First-principles data

1. La4NiGa3 [Pmm2]: PBEsol+DMFT largest screened d-shell local moment in the paramagnetic phase 0.064 μB, maximum short-time (τ = 0) d-shell moment 1.017 μB, quasiparticle mass enhancement 1.043
2. ScNb2Al [P4/mmm]: PBEsol+DMFT largest screened d-shell local moment in the paramagnetic phase 0.104 μB, maximum short-time (τ = 0) d-shell moment 1.754 μB, quasiparticle mass enhancement 1.093
3. Ba2LaRuO6 [P-1], at 8 GPa: PBEsol+DMFT (remark: not the ground state) largest screened d-shell local moment in the paramagnetic phase 2.353 μB, maximum short-time (τ = 0) d-shell moment 2.669 μB
4. IrRh [P-6m2]: PBEsol+DMFT largest screened d-shell local moment in the paramagnetic phase 0.139 μB, maximum short-time (τ = 0) d-shell moment 1.315 μB, quasiparticle mass enhancement 1.118
5. Co₄Ni₂Pt₃ intermetallic [C2/m, #12]: PBEsol+DMFT largest screened d-shell local moment in the paramagnetic phase 1.293 μB, maximum short-time (τ = 0) d-shell moment 1.789 μB, quasiparticle mass enhancement 2.937
6. Z-phase TaCrN [P4/nmm]: PBEsol+DMFT largest screened d-shell local moment in the paramagnetic phase 0.116 μB, maximum short-time (τ = 0) d-shell moment 1.872 μB, quasiparticle mass enhancement 1.198
7. Pd₄Ni intermetallic [I4/mmm, #139], -1% uniaxial deformation along [110]: PBEsol+DMFT largest screened d-shell local moment in the paramagnetic phase 0.663 μB, maximum short-time (τ = 0) d-shell moment 1.071 μB, quasiparticle mass enhancement 1.632
8. sodium nickel oxide (Na₂NiO₂) [R-3m, #166]: PBEsol+DMFT largest screened d-shell local moment in the paramagnetic phase 1.783 μB, maximum short-time (τ = 0) d-shell moment 1.850 μB, quasiparticle mass enhancement 2.785
9. Mo₂W₅ intermetallic [R-3m, #166]: PBEsol+DMFT largest screened d-shell local moment in the paramagnetic phase 0.000 μB, maximum short-time (τ = 0) d-shell moment 1.715 μB, quasiparticle mass enhancement 1.027
10. RuWO4 [I41md]: PBEsol+DMFT largest screened d-shell local moment in the paramagnetic phase 0.000 μB, maximum short-time (τ = 0) d-shell moment 1.248 μB
11. MoIr intermetallic [Cmmm, #65]: PBEsol+DMFT largest screened d-shell local moment in the paramagnetic phase 0.100 μB, maximum short-time (τ = 0) d-shell moment 1.762 μB, quasiparticle mass enhancement 1.075
12. HfVSi2O7 [C2], at 4.5 GPa: PBEsol+DMFT largest screened d-shell local moment in the paramagnetic phase 2.938 μB, maximum short-time (τ = 0) d-shell moment 3.002 μB
13. vanadium molybdenum nitride (VMo₂N₃) [R32, #155]: PBEsol+DMFT largest screened d-shell local moment in the paramagnetic phase 0.183 μB, maximum short-time (τ = 0) d-shell moment 1.709 μB, quasiparticle mass enhancement 1.181
14. Ni₂CuIn₃ intermetallic [P-3m1, #164]: PBEsol+DMFT largest screened d-shell local moment in the paramagnetic phase 0.041 μB, maximum short-time (τ = 0) d-shell moment 0.918 μB, quasiparticle mass enhancement 1.165
15. Ti2GeSi3 [P4/mmm]: PBEsol+DMFT largest screened d-shell local moment in the paramagnetic phase 0.193 μB, maximum short-time (τ = 0) d-shell moment 1.646 μB, quasiparticle mass enhancement 1.129
16. MnPt3 [Pm-3m], on the lattice of MnFe3: PBEsol+DMFT largest screened d-shell local moment in the paramagnetic phase 3.552 μB, maximum short-time (τ = 0) d-shell moment 3.723 μB
17. Hf2ZrRuN4 [P-6m2]: PBEsol+DMFT largest screened d-shell local moment in the paramagnetic phase 0.412 μB, maximum short-time (τ = 0) d-shell moment 1.624 μB, quasiparticle mass enhancement 1.218
18. Sr8RuRh3 [Pm-3m]: PBEsol+DMFT largest screened d-shell local moment in the paramagnetic phase 0.151 μB, maximum short-time (τ = 0) d-shell moment 1.217 μB, quasiparticle mass enhancement 1.050
19. Fe₄Ir intermetallic [I4/m, #87]: PBEsol+DMFT largest screened d-shell local moment in the paramagnetic phase 2.199 μB, maximum short-time (τ = 0) d-shell moment 2.574 μB
20. YCoNi3Sn [P2/m]: PBEsol+DMFT largest screened d-shell local moment in the paramagnetic phase 0.466 μB, maximum short-time (τ = 0) d-shell moment 1.488 μB, quasiparticle mass enhancement 1.566
21. CN₄Nb₃Ti₂ [P-6m2, #187]: PBEsol+DMFT largest screened d-shell local moment in the paramagnetic phase 0.185 μB, maximum short-time (τ = 0) d-shell moment 1.570 μB, quasiparticle mass enhancement 1.191
22. Mn₃Co₄Pb intermetallic [I4/mmm, #139]: PBEsol+DMFT largest screened d-shell local moment in the paramagnetic phase 3.601 μB, maximum short-time (τ = 0) d-shell moment 3.739 μB
23. SrRuO4F [C2/m], on the lattice of CaRuO4F: PBEsol+DMFT largest screened d-shell local moment in the paramagnetic phase 0.579 μB, maximum short-time (τ = 0) d-shell moment 1.726 μB, quasiparticle mass enhancement 1.427
24. Rh7Ga [Fm-3m]: PBEsol+DMFT largest screened d-shell local moment in the paramagnetic phase 0.114 μB, maximum short-time (τ = 0) d-shell moment 1.347 μB, quasiparticle mass enhancement 1.208
25. RuAl intermetallic [P4/mmm, #123]: PBEsol+DMFT largest screened d-shell local moment in the paramagnetic phase 0.145 μB, maximum short-time (τ = 0) d-shell moment 1.410 μB, quasiparticle mass enhancement 1.210
26. palladium nickel fluoride (PdNiF₆) [R-3, #148], [0001]–[11-20] shear strain: +2.25%: PBEsol+DMFT largest screened d-shell local moment in the paramagnetic phase 1.907 μB, maximum short-time (τ = 0) d-shell moment 1.934 μB
27. vanadium nitride (V₃N₂) [R-3c, #167], keeping the Nb₃N₂ lattice: PBEsol+DMFT largest screened d-shell local moment in the paramagnetic phase 0.451 μB, maximum short-time (τ = 0) d-shell moment 1.939 μB, quasiparticle mass enhancement 1.622
28. Rh₅Pb₃ intermetallic [Cmmm, #65]: PBEsol+DMFT largest screened d-shell local moment in the paramagnetic phase 0.154 μB, maximum short-time (τ = 0) d-shell moment 1.205 μB, quasiparticle mass enhancement 1.238
29. NbSb₂Si₂Zr [P4mm, #99]: PBEsol+DMFT largest screened d-shell local moment in the paramagnetic phase 0.073 μB, maximum short-time (τ = 0) d-shell moment 1.726 μB, quasiparticle mass enhancement 1.034
30. Br₅ClK₂V₂ [Amm2, #38], keeping the Rb₂V₂Br₅Cl lattice: PBEsol+DMFT largest screened d-shell local moment in the paramagnetic phase 2.966 μB, maximum short-time (τ = 0) d-shell moment 3.048 μB
31. NiCo intermetallic [Fddd, #70]: PBEsol+DMFT largest screened d-shell local moment in the paramagnetic phase 1.126 μB, maximum short-time (τ = 0) d-shell moment 1.710 μB, quasiparticle mass enhancement 2.759
32. CrAl₅ intermetallic [P6₃22, #182]: PBEsol+DMFT largest screened d-shell local moment in the paramagnetic phase 0.332 μB, maximum short-time (τ = 0) d-shell moment 2.068 μB, quasiparticle mass enhancement 1.301